* Ca3Y3MgS8 (space group R-3m): r2SCAN meta-GGA electric field gradient V_zz at Mg 0.01 ×10²¹ V/m²
* ScAu2Sb (space group P4/mmm): r2SCAN meta-GGA electric field gradient V_zz at Sc 0.31 ×10²¹ V/m², Sc-site field-gradient asymmetry parameter 0.00, absolute value of eQV_zz/h at the scandium nucleus 1.63 MHz, highest nuclear quadrupole resonance frequency of scandium 0.350 MHz, electric field gradient V_zz at Sb 45.0 ×10²¹ V/m², Sb-site field-gradient asymmetry parameter 0.00